{"compound": "monoclinic LiBiO2", "space_group": "C2/c", "method": "r2SCANh", "net magnetic moment μ [μ_B/atom]": 0.00}
{"compound": "monoclinic RbMn4O8", "space_group": "Cm", "method": "HSE06", "computed minimum vertical gap between the valence and conduction bands [eV]": 2.20}